Calculated properties

## Al₂IrRu₃Ti₂ [No. 123], molybdenum atom occupying a ruthenium lattice site (next to 4 Al and 4 Ti), 1/12 substitution
PBEsol results
substitutional energy: 2.08 eV

## AlAsInP [No. 25], neutral arsenic-on-aluminum antisite defect (next to 4 As), supercell size: 32 atoms
B1WC results
computed maximum bandgap in the neighbourhood of the Fermi energy: 0.728 eV
computed E_gap (HOMO-LUMO): 0.728 eV

## RuIr3 [P4/mmm]
r²SCAN+SOC results
average DOS within approximately ±0.2 eV of the Fermi level: 0.888 states/eV per atom
average band velocity magnitude at EF: 6.221 10⁵ m/s

## (010) Mo₅TiV₆ surface [No. 65], thickness t = 6.5 Å
HSE06 results
computed Eg: 0.00 eV